{"compound": "wolframite-type gallium orthotantalate", "system": "(010) facet, terminated by 2 O, with Ga beneath, from the bulk band edges", "method": "r2SCAN", "IP [eV]": 7.74}
{"compound": "CdSb2", "space_group": "Pna2_1", "system": "(100) facet, CdSb-terminated, with 2 Sb beneath, from the bulk band edges", "method": "HSE06", "IP [eV]": 4.73}
{"compound": "ScInF6", "space_group": "R-3", "system": "(01-12) facet, terminated by a half layer of F, with 2 F and ScIn beneath, from the bulk band edges", "method": "HSE06", "IP [eV]": 12.31}
{"compound": "BaV2O6 (barium metavanadate)", "space_group": "C2/m", "system": "(20-1) facet, O-terminated, with V beneath, from the bulk band edges", "method": "HSE06", "IP [eV]": 9.36}
{"compound": "Hf3ZrO8", "space_group": "P1", "system": "(10-1) facet, terminated by 2 O, with O and Hf beneath, from the bulk band edges", "method": "r2SCAN", "IP [eV]": 6.30}
{"compound": "SrCuO2(O2)", "space_group": "P-1", "system": "(100) facet, O-terminated, with O, O and Sr beneath, from the bulk band edges", "method": "r2SCAN", "IP [eV]": 5.48}
{"compound": "SiO2 (silicon(IV) oxide)", "space_group": "I-42d", "system": "(110) facet, O-terminated, with Si beneath, from the bulk band edges", "observed": "SiO2 (amorphous): ionisation energy = 9.4 eV", "method": "HSE06", "IP [eV]": 11.15}
{"compound": "MnSb2F12", "space_group": "P-1", "system": "(011) facet, F-terminated, with F and F beneath, from the bulk band edges", "method": "HSE06", "IP [eV]": 10.21}
{"compound": "SrO2 (strontium dioxide)", "space_group": "C2/c", "system": "(110) facet, O-terminated, with Sr beneath, from the bulk band edges", "method": "r2SCAN", "IP [eV]": 5.27}
{"compound": "SrAlSiH", "space_group": "P3m1", "system": "(10-10) facet, AlH-terminated, with Si beneath, from the bulk band edges", "method": "r2SCAN", "IP [eV]": 5.61}
{"compound": "NaYTiO4", "space_group": "Pbcm", "system": "(100) surface, ending in Na over O, from the bulk band edges", "method": "HSE06", "IP [eV]": 5.76}
{"compound": "half-Heusler NbRuSb", "space_group": "F-43m", "system": "(111) surface, ending in Sb over Ru, from the bulk band edges", "method": "r2SCAN", "IP [eV]": 5.00}
{"compound": "NiSi64", "space_group": "P-43m", "system": "(100) facet, terminated by 8 Si, with 8 Si, 8 Si, 8 Si, 8 Si, 8 Si and 8 Si beneath, from the bulk band edges", "method": "r2SCAN", "IP [eV]": 5.17}
{"compound": "TaPtAl", "space_group": "F-43m", "system": "(100) facet, TaAl-terminated, with Pt beneath, from the bulk band edges", "method": "HSE06", "IP [eV]": 4.86}
{"compound": "CuAuF5", "space_group": "P-1", "system": "(01-1) surface, ending in F over F and CuAuF, from the bulk band edges", "method": "HSE06", "IP [eV]": 9.42}
{"compound": "CuCo(PO4)2", "space_group": "P2_1/m", "system": "(001) facet, O-terminated, with P beneath, from the bulk band edges", "method": "HSE06", "remark": "The electron affinity lies outside the usual range, so it may be wrong", "IP [eV]": 9.46}